YSc₃Ga₄ (P4/mmm, no. 123); r2SCAN; perceptual lightness L*: 81; a* value: 0.00; b* value: -1; CIE 1976 a,b chroma: 1
Zr4GaSi (I422); r2SCAN; stiffness coefficient c11: 197 GPa; stiffness coefficient c12: 72.6 GPa; stiffness coefficient c13: 82.6 GPa; stiffness coefficient c33: 219 GPa; stiffness coefficient c44: 99.7 GPa; stiffness coefficient c66: 74.4 GPa
Y₈PdCu₂ (C2/m, no. 12); r2SCAN; unsigned quadrupole coupling constant (QCC) of Cu: 23.8 MHz; highest-frequency Cu NQR line: 13.3 MHz
HfGeAs (P4/nmm, no. 129); r2SCAN; Hf 5d orbital occupancy per atom: 3.1; Ge 4s orbital occupancy per atom: 1.3; occupied Ge 4s band centre relative to EF: -8.71 eV; Ge 4p orbital occupancy per atom: 2.8; As 4s orbital occupancy per atom: 1.6; occupied As 4s band centre relative to EF: -10.72 eV
Sr₂Cu₃Zn₂ (C2/m, no. 12); r2SCAN; small-sphere absorption in water over the 400–700 nm range: 29 μm²/μm³; small-sphere absorption in water over the 700–1350 nm range: 5.2 μm²/μm³
Ni5Cu2SiB2 (P4/mbm); r2SCAN; Ni 3d PDOS at EF (states/eV/Ni atom): 0.50; Cu 3d PDOS at EF (states/eV/Cu atom): 0.11; Si 3p PDOS at EF (states/eV/Si atom): 0.28; B 2p PDOS at EF (states/eV/B atom): 0.28
Cs₂RbGaF₆ (Fm3̄m, no. 225); r2SCAN; principal EFG component Vzz at the Cs site: 0.00 ×10²¹ V/m²; principal EFG component Vzz at the Rb site: 0.00 ×10²¹ V/m²; principal EFG component Vzz at the Ga site: 0.00 ×10²¹ V/m²; principal EFG component Vzz at the F site: 7.71 ×10²¹ V/m²; F quadrupolar asymmetry parameter ηQ: 0.00
Ca₂Pt₇AlP₃ (I4̄m2, no. 119); r2SCAN; principal EFG component Vzz at the Ca site: -0.58 ×10²¹ V/m²; Ca quadrupolar asymmetry parameter ηQ: 0.26; unsigned quadrupole coupling constant (QCC) of Ca: 0.575 MHz; highest-frequency Ca NQR line: 0.122 MHz; principal EFG component Vzz at the Al site: 0.00 ×10²¹ V/m²
C₉H₈N₄ (P2₁, no. 4); r2SCAN+rVV10; electron density-of-states effective mass: 9.2 m₀; effective density of states in the conduction band at 300 K: 7e+20 cm^-3; energy separation to the next conduction band: 0.00 eV; mh: 4.6 m₀; valence-band density-of-states effective mass: 14 m₀; NV (300 K): 1.3e+21 cm^-3
C26H28CoN4O12 (P-1); r2SCAN+rVV10 shifted to the HSE06 gap; index of refraction at 589 nm along a principal axis tilted 46° from b: 1.55; index of refraction at 589 nm along a principal axis tilted 32° from a: 1.71; refractive index at 589 nm at 17° to the c axis: 1.79
RbLaSeS (R3m, no. 160); r2SCAN+rVV10 shifted to the HSE06 gap; index of refraction at 589 nm for light polarized perpendicular to the c-axis: 2.34; refractive index nc at 589 nm: 2.20
Pb₂HgI₄ (R3̄m, no. 166); r2SCAN+rVV10; distance between the nearest lead and iodine atoms: 3.23 angstrom; distance between the nearest mercury and iodine atoms: 3.86 angstrom
Fr2TlAsCl6 (Fm-3m); r2SCAN+rVV10; energy separation ΔE to the next valence band: 2.43 eV
InSbS₃ (Pnma, no. 62); r2SCAN+rVV10; electron density-of-states effective mass: 0.78 m₀; effective density of states in the conduction band at 300 K: 1.7e+19 cm^-3; energy separation to the next conduction band: 0.28 eV; mh: 1.4 m₀; valence-band density-of-states effective mass: 4.7 m₀; NV (300 K): 2.5e+20 cm^-3
La₃WO₆(BO₃) (P6₃, no. 173); r2SCAN; hole effective mass in the ab plane: 18 m₀; c-axis hole effective mass: 4.9 m₀
Ti₃Ta (Imm2, no. 44); r2SCAN; Drude plasma energy ħΩ_p: 3.72 eV; √⟨v_F²⟩: 3.00 ×10⁵ m/s; ρ0λ product: 11.5 ×10⁻¹⁶ Ω m²; smallest principal plasma frequency: 3.06 eV; ωp,max: 4.20 eV; electrical resistivity times electron mean free path (ρ·λ) for transport along the best axis: 8.82 ×10⁻¹⁶ Ω m²
RbAgC2 (P4/mmm); r2SCAN; electron effective mass m*: 0.63 m₀
Pd3AgAu3 (P63/m); r2SCAN; R at λ = 450 nm: 54 %; R at λ = 550 nm: 58 %; R at λ = 633 nm: 60 %; R at λ = 650 nm: 61 %
Mg4Ir2B3 (C2/m); r2SCAN; R at λ = 450 nm: 34 %; R at λ = 550 nm: 35 %; R at λ = 633 nm: 40 %; R at λ = 650 nm: 41 %
Nd4NI3Cl2 (C2/m); HSE06 (remark: 4f levels left out); computed energy band gap: 0.00 eV
UPdSi (Pnma, no. 62); r2SCAN; Si 3p orbital occupancy per atom: 2.8; occupied Si 3p band centre relative to EF: -2.81 eV
La2RhSn6 (Amm2); r2SCAN; density of states at the Fermi energy: 0.44 per eV per atom
BaSrInSn (Amm2); r2SCAN; unsigned quadrupole coupling constant (QCC) of Sr: 10.3 MHz; highest-frequency Sr NQR line: 1.63 MHz; principal EFG component Vzz at the In site: -3.39 ×10²¹ V/m²; In quadrupolar asymmetry parameter ηQ: 0.53; unsigned quadrupole coupling constant (QCC) of In: 63.3 MHz; highest-frequency In NQR line: 10.3 MHz
Na₁₄Mg₂O₉ (P3̄, no. 147); r2SCAN shifted to the HSE06 gap; long-wavelength refractive index: 1.62; ε∞: 2.62; refractive index at 589 nm: 1.66; birefringence in the long-wavelength limit: 0.007; optical birefringence at 589 nm: 0.008; constringence: 17